According to r2SCAN+rVV10, Sn₂Al₅ (space group I4/mmm) has a theoretical energy band gap of 0.0 eV. According to PBE, Hf₃TiO₈ (space group Pm3̄m) has a CBM effective mass of 1.62 m0.